{"compound": "gold dialuminide", "space_group": "Fm-3m", "system": "Br_i diffusion, at the highest saddle for diffusion in three dimensions, Br next to 5 Al and 2 Au, host Al displaced off the lattice sites", "method": "r²SCAN", "lower vibrational energy ħω of Br perpendicular to the migration path (host atoms fixed) [meV]": 14, "higher Br vibrational frequency ħω normal to the jump path in a rigid host lattice [meV]": 27}